Calculated properties

r2SCAN gives CoIr2 intermetallic (I4/mmm) a states at the Fermi level of 0.98 per eV per atom.
r²SCAN+rVV10 gives YbCs2IBrCl2 (I4mm) a band centre from the valence band top (filled shells, I 5p) of -4.28 eV, an electrons per atom (filled shells, Br 4p) of 5.6, a band centre from the valence band top (filled shells, Br 4p) of -4.78 eV, an electrons per atom (filled shells, Cl 3p) of 5.5 and a band centre from the valence band top (filled shells, Cl 3p) of -6.06 eV.
r2SCAN predicts that ScIrGa intermetallic (Pnma) has an absorption of a small sphere in water (400 to 700 nm) of 14 μm²/μm³ and an absorption of a small sphere in water (700 to 1350 nm) of 5.2 μm²/μm³.
r²SCAN+U predicts that Ni2O7S (Pmn21) has a calculated least direct gap of 2.84 eV.
r²SCAN+U gives the potassium thallium plutonium chloride KTlPuCl6 (Cc) a field gradient Vzz (K) of 0.72 ×10²¹ V/m², a field gradient's asymmetry (K) of 0.72, a quadrupole coupling size (K) of 1.06 MHz, a highest NQR line (K) of 0.572 MHz, a field gradient Vzz (Tl) of 3.51 ×10²¹ V/m² and a field gradient's asymmetry (Tl) of 0.53.
r²SCAN+rVV10 shifted to the HSE06 gap gives C5H6N2S (C2/c) a refractive index at 589 nm (along b) of 1.80, a refractive index at 589 nm (at 22° from a) of 1.97 and a refractive index at 589 nm (at 33° from c) of 2.32.
r²SCAN+rVV10 gives C6H16Br6N4O4Re (P-1) a field gradient Vzz (Re) of 1.78 ×10²¹ V/m², a field gradient's asymmetry (Re) of 0.65, a quadrupole coupling size (Re) of 83.4 MHz and a highest NQR line (Re) of 23.4 MHz.
r²SCAN+SOC gives NaGaS2O8 (C2/m) a valence spin splitting of 0.00 meV, a valence spin splitting coefficient α of 0.00 eV Å, a conduction spin splitting of 0.00 meV and a conduction spin splitting coefficient α of 0.00 eV Å.
r2SCAN gives Ba14SrCa intermetallic (P4/mmm) a magnetisation of 0.007 T and a spin polarisation at Fermi level of 28 %.
r2SCAN gives YNb2Ga2 intermetallic (I4/mmm) a unscreened plasma energy of free electrons of 5.05 eV, a least unscreened plasma energy over polarisations of 4.28 eV, a lowest plasmon of 15.97 eV, a sunlight absorbed by an opaque piece of 45 %, a daylight through a 10 nm film of 23 % and a width of hyperbolic range of 0.00 eV.
r2SCAN predicts that cubic Laves phase Ir2Np has a mean Bader charge (Np) of 1.44 e and a mean Bader charge (Ir) of -0.72 e.
r2SCAN gives La6InGa2 (Immm) an electrons per atom (filled shells, In 5p) of 2.3, a band centre from the Fermi level (filled shells, In 5p) of -1.24 eV, an electrons per atom (filled shells, Ga 4s) of 1.1, a band centre from the Fermi level (filled shells, Ga 4s) of -5.76 eV, an electrons per atom (filled shells, Ga 4p) of 2.1 and a band centre from the Fermi level (filled shells, Ga 4p) of -1.26 eV.
r2SCAN predicts that PdCu5Ga2 (Pbam) has a colour CIELAB (L*) of 83, a colour CIELAB (a*) of -1, a colour CIELAB (b*) of 3 and a colour CIELAB (C*) of 3.
r2SCAN predicts that the calcium magnesium oxide CaMg3O4 (Pmmm) has a bulk modulus of 149 GPa.
r²SCAN+SOC gives the sodium zinc aluminum fluoride Na2ZnAlF7 (Imma) a r2SCAN gap with the coupling of 5.64 eV.
r²SCAN+rVV10 predicts that Ba2Ge2Te5 (Pna21) has a distance to the next valence band of 0.00 eV.